DFT results

formula & symmetry & case & method & result \\
\hline
Hf2SnS3Se3 & - & 2D form, +1.5% biaxial strain in its plane & HSE06@PBE & theoretical band-gap energy 1.35 eV \\
Nb3TiSe8 & C2/m & - & SevenNet-l3i5 (machine-learned potential) & incompressibility 65 GPa \\